First-principles data

Within r2SCAN+rVV10, Zr₂InN(0001) on LuTaO₄(010) (remark: this method failed a lab check: work of separation) is found to have a work of separation of 1.76 J m⁻².